| Formula | System | Method | Remark | Mean ICOHP for H-C pairs where the added H binds to 1 C [eV] | avg. H-C bond order from ICOBI, added H on 1 C |
|---|---|---|---|---|---|
| H-terminated 4H-SiC(0001) (one H per top Si atom) after adsorption of 12.2 H per nm² | lateral cell area of 0.98 nm² | r2SCAN+rVV10 | a rebuilt layer, which a real surface needn't reach; from a provisional projection; on the hexagonally stacked one of this polytype's two terraces | -8.50 | 0.92 |